Simulation summary

At the transition-state theory on HSE06-D3(BJ)//r2SCAN+rVV10 (no better than guessing on published processes) level, the initial uptake of SiCl4 with no inhibitor on bare Si0.5Ge0.5(100), with buckled dimers (p(2×2)) versus amorphous SiO2 with 4.1 OH per nm² (precursor at 10 Pa) (remark: r2SCAN+rVV10 missed its lab check on sticking probabilities; first steps on ideal surfaces, not a film's selectivity; one patch of a glass that a learned potential made; the limits are for a further step that takes 1 s or no time; the reference surface relaxed to a lower form; the slab has a lower form; this approach missed its lab check on selectivity; uptake on bare SiGe is rough) shows a lower limit of log10 of the uptake rate on bare SiGe over that on SiO2 (600 °C) of 3.9 and a upper limit of log10 of the uptake rate on bare SiGe over that on SiO2 (600 °C) of 5.4.